Calculated properties

## amorphous In-Zn oxide (In:Zn = 1:1), O atom (bonded to 3 In and 1 Zn; 2.14 Å from the defect) at an O vacancy with one H 3.4 Å away (charge -1; as H on metal; the missing O was bonded to 3 In and 1 Zn; the metals nearest to the vacant site are Zn at 1.6 Å, In at 1.9 Å, In at 1.9 Å, In at 2.8 Å and In at 3.4 Å)
HSE06 on r²SCAN geometries results
remark: such values missed their lab check; a learned potential made the glass; it may ionize in a larger cell; metals trap two of the electrons, and in HSE06 such forms are almost never as stable as charge +1
¹⁷O NMR quadrupolar coupling parameter C_Q: 3.47 MHz

## a-In-Ga-O (cation ratio In:Ga = 2:1), O atom (of a hydroxyl; neighbours In at 2.09 Å (which has 7 O), In at 2.19 Å (6 O), In at 2.36 Å (6 O); H at 1.006 Å; 1.01 Å from the defect) at interstitial H (charge +1; as a hydroxyl; nearest metals In at 2.3 Å, In at 2.5 Å, In at 2.8 Å, In at 2.8 Å and In at 2.8 Å), broadening width 1 eV, energies corrected to reproduce the experimental peak in ZnO
r²SCAN with a full core hole results
remark: not checked against measurements; a learned potential made the glass
cross section at the 1st of 3 maxima in the O K-edge NEXAFS spectrum: 0.68 Mb
O K-edge absorption cross section at the 2nd of 3 peaks: 1.30 Mb
σ_abs at the 3rd of 3 O K-edge peaks: 1.32 Mb

## gaseous MoCl5(NiPr2), name: pentachloro(diisopropylamido)molybdenum
G0W0@ωB97X-D3(BJ)//ωB97X-D3(BJ) results
remark: not checked against measurements; spin-contaminated
EB of occupied level 13 (numbered from the HOMO, degenerate levels grouped): 13.2 eV
EB of occupied level 14 (numbered from the HOMO, degenerate levels grouped): 13.2 eV
EB of occupied level 15 (numbered from the HOMO, degenerate levels grouped): 13.5 eV
EB of occupied level 16 (numbered from the HOMO, degenerate levels grouped): 13.6 eV
EB of occupied level 17 (numbered from the HOMO, degenerate levels grouped): 13.7 eV
EB of occupied level 18 (numbered from the HOMO, degenerate levels grouped): 13.7 eV

## hydroxylated monoclinic ZrO2 (001) facet with 7.5 μ-OH groups per nm², C atom (in C9H24N3Zr; bonded to 2 H, N and C; one of 3 alike) of the adsorbed product of the step O-H* + Zr(NEtMe)4 → O-Zr(NEtMe)3* + HNEtMe, coverage = 0.93/nm2
r²SCAN on r²SCAN+rVV10 geometries results
remark: the product may have lower forms
net Bader charge of the carbon atom in the ground state: 0.44 e
Bader charge on core-ionised C, counting the hole's positive charge: -0.69 e
core-hole-induced increase in the adsorbate's Bader electron count (overestimates CT): 0.13
initial-state C 1s CLS range over like atoms (max − min): 0.33 eV

## w-AlN, nearest-neighbor Mg_Al–Y_Al pair, q = +1, S = 1, approximate C1 symmetry
r²SCAN on HSE06 geometries results
total aluminum spin population: 0.00 electrons
total magnesium spin population: 0.03 electrons
total nitrogen spin population: 1.93 electrons
total yttrium spin population: 0.05 electrons

## oxalic acid cleavage of the Sn-O bond in Sn(OH)3-OSn(OH)3, a cluster model of SnO2, in aqueous solution, 3 added explicit waters, c(etchant) = 1 mol/L, via initial addition of the new group to the metal
ωB97M-V/C-PCM//B3LYP-D4 results
remark: this method missed its lab check; includes the metal's uptake of water; the metal may hold too few waters; forms with a further bridge, which can be much lower, were left out
Gibbs free energy of the reactant complex relative to the separated reactants at 25 °C: -66.8 kJ mol⁻¹
relative Gibbs energy of TS1 (Sn-O formation, 25 °C, separated reactants taken as zero): -65.9 kJ mol⁻¹
Gibbs free energy of the first intermediate (bond intact, new non-water ligand on the metal) relative to the separated reactants at 25 °C: -98.6 kJ mol⁻¹
ΔG of TS2 vs. separated reactants (Sn–O formation, 25 °C): -79.0 kJ mol⁻¹
second-intermediate free energy referenced to the free reactants (bond not yet broken, entering group other than water bonded to the metal, 25 °C): -152.8 kJ mol⁻¹
relative free energy of the product complex (PC) at 25 °C, with the sum of the isolated reactants set to zero: -123.5 kJ mol⁻¹

## amorphous InGaZnO_x (In/Ga/Zn molar ratio 1/1/2), Zn atom (bonded to 5 O; to 4 O without the defect; 3.60 Å from the defect) at an O vacancy holding one H (charge -1; as H on metal; the missing O was bonded to 2 In and 2 Zn; nearest metals Zn at 1.7 Å, Zn at 2.0 Å, In at 2.1 Å, In at 2.1 Å and In at 3.1 Å)
r2SCAN results
remark: not checked against measurements; a learned potential made the glass; it may ionize in a larger cell; metals trap two of the electrons, and in HSE06 such forms are almost never as stable as charge +1; without the cell's charged background, about 0.2 eV higher per unit of positive charge; with the core hole its sign may differ
initial-state contribution to the Zn 1s binding energy shift from the average over Zn atoms in the defect-free film: -0.04 eV
initial-state Zn 1s core-level binding energy shift relative to the same atom in the defect-free structure: -0.18 eV

## wurtzite GaN, nearest-neighbor P_N–Va_N pair, total magnetic moment 1 μB for q = +2 and 0 μB for q = +1
HISS results
remark: one charge is never the lowest (negative U); such values missed their lab check
0 K emission peak width (FWHM) for capture of a CBM electron by the +2 charge state: 0.42 eV

## SiO2 (P41212, No. 92), tetragonal α-cristobalite, [110] tension, other five stress components relaxed
r2SCAN results
transverse strain ε_[001] under an applied tensile strain of 1%: 0.2 %
transverse strain ε_[001] under an applied tensile strain of 2.5%: 0.5 %
transverse strain ε_[001] under an applied tensile strain of 5%: 1.1 %

## AlSb (F-43m), cleavage on the (110) plane, cut between atomic planes 2.18 Å apart, with Al and Sb outermost on both sides
r2SCAN results
broken-bond density: 7.4 per nm²
longitudinal stiffness coefficient C_nnnn along the plane normal n: 105 GPa

## atomic N adsorbed on fluorinated hexagonal La2O3(0001), with 15.0 F per nm², coverage 0.83 per nm²
ωB97M-V//r²SCAN+rVV10 results
remark: not checked against measurements; one of several forms of this termination; the surface is metastable, as it has a lower form; a bond of the surface opens
adsorption energy, defined as E(adsorbate/surface) − E(surface) − E(free adsorbate): -1.86 eV
binding energy relative to ½ N2 (negative = more stable than ½ N2): 3.15 eV

## single adsorbed ruthenium atom on (111)-oriented gold strained 3% in biaxial tension
r²SCAN+rVV10 results
hcp versus fcc hollow energy difference, hcp minus fcc: 0.062 eV

## reaction Mo(CH2CHCH2)Cp(CO)2* → Mo(cyclo[CCHCHCHCH])(CH2CHCH2)(CO)2* + H* on Mo(110) precovered with 9.1 NH per nm², lateral cell area: 1.75 nm²
RPBE//rev-vdW-DF2 results
remark: the layer has a lower arrangement that the search missed; the barrier may be too high, as the path starts above the reactants' lowest state; the layer rearranges into a higher form than its reference, and a lower one may exist; the reactant is unbound in this method, so this means little
Ea from the adsorbed reactant: 2.86 eV

## β-ZrF4(100), ligand transfer F* + AlCl(CH3)2 → CH3* + AlFCl(CH3), which hands CH3 to a top Zr atom (originally bonded to 6 F; already with 1 CH3 in place of as many F), 1.54 nm² cell
r²SCAN+rVV10 results
zero-point vibrational energy correction to the barrier from the adsorbed state: 0.01 eV
ΔZPE‡ (separated reactants → TS): 0.04 eV
ZPE correction to the adsorption energy before reaction: 0.04 eV

## monoclinic (P21/c) ZrO2 with Al on 6.25% of the cation sites and compensating vacancies on 1.56% of the O sites, with the dopants filling adjacent cation planes in turn, normal to the polar phase's c axis, stress-free, Zr30Al2O63 cell
PBEsol results
remark: not checked against measurements
mean electronic dielectric constant: 5.16

## unsupported (0001) slab of corundum-type α-Al2O3 (space group R-3c) containing 7 cation layers, Miller indices w.r.t. a = 4.8, b = 4.8, c = 13.0 Å, 2 by 2 supercell, clean, 1 Sc_Al per 78 Å², dopants in the middle of the film
r²SCAN+rVV10 results
remark: not checked against measurements
solution energy (taking up bixbyite Sc2O3 and giving off corundum): 1.052 eV per Sc
magnitude of the dopant-induced change in the vacuum potential step across the slab: 0.16 eV

## the aqueous cleavage of the Si-Ge bond of SiH2(OH)-GeH3 (a cluster model of SiGe) by water (helped by NH3), 3 further explicit waters, etchant at 1 mol/L, associative path
PBE0-D3(BJ)/SMD//B3LYP-D4 results
remark: this method missed its lab check
Gibbs free energy of the reactant complex relative to the separated reactants at 25 °C: 9.7 kJ mol⁻¹
Gibbs free energy of the first transition state (Si-O bond formation and H transfer) relative to the separated reactants at 25 °C: 42.6 kJ mol⁻¹
Gibbs free energy at 25 °C of adduct intermediate Int1 referenced to the infinitely separated reactants: 38.9 kJ mol⁻¹
G(TS2) − G(separated reactants) for the Si–Ge bond-breaking step at 25 °C: 44.1 kJ mol⁻¹
G_rel of intermediate 2 after bond scission and attachment of a new group to the center (25 °C, reference: separated reactants): 6.0 kJ mol⁻¹
free energy of the H-transfer transition state TS3 relative to the isolated reactants at 25 °C: 17.0 kJ mol⁻¹

## Zn2SnO4 (P4122) doped with 3.1×10^21 cm^-3 Si on Sn sites (25% substitution), periodic array of neutral dopants, at the undoped r2SCAN lattice, site symmetry 2
r2SCAN results
remark: not checked against measurements
mean radius R1 of the first coordination shell of Si: 1.851 Å
shortest bond length around Si: 1.795 Å
longest first-neighbour distance around the silicon atom: 1.910 Å
displacement of the Si atom from its ideal lattice site: 0.05 Å
mean bond distance between the atom to be replaced and its first neighbours in the perfect host crystal: 2.076 Å

## reaction Rh(hfac)(CO)* → Rh(hfac)* + CO* on Rh(100), hfac: hexafluoroacetylacetonate
harmonic transition-state theory on RPBE//rev-vdW-DF2 results
log10(k1/s⁻¹), forward step, T = 200 °C: 7.9
log10(k1/s⁻¹), forward step, T = 300 °C: 8.8
log10(k1/s⁻¹), forward step, T = 400 °C: 9.4

## interstitial O near the interface of amorphous La2O3 on amorphous SiO2, 4.8 Å into the amorphous SiO2 from interface 2, bonded to 1 O + 1 Si at charge 0, bonded to 2 Si at charge -2
HSE06 results
remark: one site in one model; a metastable level; this method missed its lab check; includes rebonding
mass-weighted atomic displacement on charge capture or emission, ΔQ (0/-1): 5.9 amu^½ Å

## cubic Y2O3, nearest-neighbor Al_Y–Va_O pair, charge -1, spin 1/2, on the Y site with 6 O at a mean 2.28 Å, about C1 symmetry, nucleus: O with 4 Y at 2.24 to 2.34 Å, 6.18 Å from the atom with the most spin
r²SCAN on HSE06 geometries results
remark: in a test radical the isotropic part was over 25% off the all-electron value
isotropic ¹⁷O hyperfine constant A_iso: -9.29 MHz
¹⁷O dipolar hyperfine coupling T (A∥ = a_iso + 2T): -1.25 MHz

## (001)-(2×1) surface of Ge, clean away from the reaction site, reaction PHC(CH3)3* → PC(CH3)3* + H* (decomposition of an adsorbed fragment; the group's H moves to a surface Ge atom that is three or more bonds from its site, and its P atom bonds to a surface Ge atom that is two bonds from its site) at the two atoms of one dimer (Ge-PHC(CH3)3 and Ge-H), lateral cell area of 2.56 nm²
r²SCAN+rVV10 results
zero-point correction to the activation barrier: -0.10 eV
zero-point vibrational energy (ZPVE) correction to the reaction energy: -0.03 eV

## second transition state in the aqueous cleavage of the Ti-O bond of TiF3-OSi(OH)3 (a cluster model of a silicate of Ti) by H2O2 (keeping its O-O bond), 3 further explicit waters, etchant at 1 mol/L, a path on which the metal first binds the new group; at this point: H transfer
B3LYP-D4/C-PCM results
Ti–O(leaving group) distance: 1.802 Å
magnitude of the imaginary frequency ν‡: 524 cm^-1

## amorphous InGaZnO_x (In/Ga/Zn molar ratio 1/4/1), Ga atom (bonded to 4 O at 1.81 to 1.85 Å), non-defective cell, melt-quench realization 3
LAK on r²SCAN geometries results
remark: such values missed their lab check; a learned potential made the glass; the sign means little, as η is near 1
nuclear quadrupole coupling constant C_Q of ⁷¹Ga: 8.2 MHz

## adsorbate-free Cu (100) facet, surface Cu atom (bonded to 8 Cu, and to F of the adsorbate; 0.1 Å above the adsorbate-free surface's top heavy atom; one of 4 alike) beside reacted NF3 (split into FN (on Cu) and 2 × F (on Cu)), coverage = 0.99/nm2
r²SCAN on r²SCAN+rVV10 geometries results
remark: other products may be lower
net Bader charge of the copper atom in the ground state: 0.26 e
Bader charge on core-ionised Cu, counting the hole's positive charge: 0.74 e

## amorphous InGaZnO_x (In/Ga/Zn molar ratio 2/3/1), 102 O atoms, non-defective cell, melt-quench realization 5
r2SCAN results
remark: not checked against measurements; a learned potential made the glass
mean O 1s core-level binding-energy shift in the initial-state approximation for the 8 sites coordinated by 2 Ga and 1 Zn, referenced to the mean of all O sites: 0.27 eV
average initial-state O 1s binding energy shift of the 9 atoms coordinated by 3 Ga, relative to the average over all O atoms: 0.26 eV
mean O 1s core-level binding-energy shift in the initial-state approximation for the 10 sites coordinated by 2 In and 1 Ga, referenced to the mean of all O sites: -0.17 eV
mean O 1s core-level binding-energy shift in the initial-state approximation for the 5 sites coordinated by 2 In and 2 Ga, referenced to the mean of all O sites: 0.10 eV
mean initial-state O 1s BE shift from the all-site mean for the 6 sites with 2 In, 1 Ga and 1 Zn nearest neighbours: -0.10 eV
average initial-state O 1s binding energy shift of the 3 atoms coordinated by 3 In, relative to the average over all O atoms: -0.45 eV

## beta-Ga2O3, nearest-neighbor Zn_Ga–Li_i pair, charge +1, spin 1/2, on the Ga site with 4 O at a mean 1.84 Å, about C1 symmetry, nucleus: O with 3 Ga at 1.88 to 2.03 Å, 2.31 Å from the atom with the most spin
DD-PBE0 on HSE06 geometries results
isotropic ¹⁷O hyperfine constant A_iso: -68.6 MHz
¹⁷O dipolar hyperfine coupling T (A∥ = a_iso + 2T): -53.8 MHz
electric quadrupole interaction constant eQV_zz/h of O-17: -1.07 MHz
site spin magnetisation (Voronoi-cell integration): 0.320 electrons

## Al2Cu (I4/mcm, No. 140), Zn randomly substituted for Al, mean over directions with stationary atoms, defect-to-lattice-site ratio 24.8:100, or 37% of the aluminum positions
r²SCAN + Kubo-Greenwood on PBEsol geometries results
electrical resistivity in the T → 0 limit: 10.7 μΩ-cm
ρ_res/c (c = defect concentration): 0.43 μΩ cm per % of sites

## reaction Ru(CH2CHCHCH2)(PhEt)* → Ru(CH2CHCHCH)(PhEt)* + H* on Ru(10-15), PhEt: ethylbenzene
harmonic transition-state theory on optB88-vdW//rev-vdW-DF2 results
remark: the same calculation in rev-vdW-DF2 missed its lab check on barriers; an adsorbate's ring lies on the surface, and has nearly left its metal
log10 of the site-normalized backward rate constant in s⁻¹ at unit coverages, 300 °C: -6.1

## cubic diamond (C), In_C, charge state +1, 2 unpaired electrons
HSE06 (partly with r²SCAN force constants) + T-matrix results
remark: not checked against measurements; leaves out scattering by the defect's spin or reorientation; rough, as its spin state depends on the k-points
lowest resonance frequency in phonon scattering from the phase shifts, including broad resonances: 5.3 THz

## surface-fluorinated α-Al2O3(0001), 10.2 F nm⁻², reaction Al* + DME(g) → Al(DME)* (DME = 1,2-dimethoxyethane) at a top Al atom (originally bonded to 3 F and 3 O), reconstructed surface, 1.37 nm² cell
RPBE//r²SCAN+rVV10 results
remark: not checked against measurements; a state may be metastable; the surface has many rebuilt forms, and lower ones may exist
ΔE_uptake of the ligand: -0.64 eV

## zinc-blende Si0.5Ge0.5, nearest-neighbor B_Ge–Va_Si pair, chemically ordered alloy, total spin moment of 0 μ_B in the +1 charge state and 1 μ_B in the 0 charge state
r2SCAN results
remark: one charge would lose its carrier to a band; depends on the cell's size; such values missed their lab check
ΔE_rel at q = +1, initial geometry q = 0: 0.07 eV
Huang–Rhys factor for lattice relaxation after the charge-state change 0 → +1, evaluated in charge state +1: 6.9
effective harmonic phonon energy of the q = +1 potential energy curve in the +1/0 configuration coordinate diagram: 10 meV
effective harmonic phonon energy of the q = 0 potential energy curve in the +1/0 configuration coordinate diagram: 10 meV